First-principles data

DFT-PBE gives the (100) surface plane of Co2GeSi in C2/m (17.3-Å-thick slab) a surface energy γ of 1.71 J/m².
CHGNet 0.3.0 (machine-learned potential) predicts that the (11-20) surface plane of ZrRuN2 in R-3m (6.6-Å-thick slab) has a surface energy γ of 0.36 J/m².
DFT-PBEsol gives the (001) surface of beta-SbO2 in C2/c (6.5 Å film) a surface energy γ of 1.24 J/m².
DFT-r2SCAN gives the (100) surface of CoFe in Cmmm (5.6 Å film) (remark: doubtful: it includes the strain energy of another functional's geometry) a surface energy γ of 2.72 J/m².
DFT-r2SCAN predicts that the (010) surface plane of TaNbC2 in C2/m (7.9-Å-thick slab) (remark: doubtful: it includes the strain energy of another functional's geometry) has a surface energy γ of 3.43 J/m².
DFT-r2SCAN gives the (110) surface plane of TiRhCoAl in P4mm (4.2-Å-thick slab) (remark: doubtful: it includes the strain energy of another functional's geometry) a surface energy γ of 1.92 J/m².
In experiments on the (110) surface of ZnTe (F-43m), the surface energy is 0.56 J/m² ((110) face, fracture energy, fracture experiments). PET-OMat-S+D3(BJ) (machine-learned potential) predicts that the (110) surface plane of ZnTe in F-43m (13.1-Å-thick slab) has a surface energy γ of 0.46 J/m².
PW91 gives the (100) surface plane of Co2HfSi2 in I4/mmm (5.5-Å-thick slab) (remark: doubtful: it includes the strain energy of another functional's geometry) a surface energy γ of 2.64 J/m².